First-principles data

Calculations on the reaction O-H* + NbCl5 → O-NbCl4* + HCl (first ligand exchange) on hydroxylated monoclinic HfO₂(1̄11), with 2.3 terminal OH and 2.3 bridging OH per nm² (1.31 nm² cell) with RPBE//r2SCAN+rVV10 (remark: not checked against measurements; a surface atom is also pulled from its site; other bonds change too) yield a reaction energy after byproduct desorption, relative to the separated reactants of -0.23 eV and an energy of desorption of the volatile reaction product of 0.04 eV.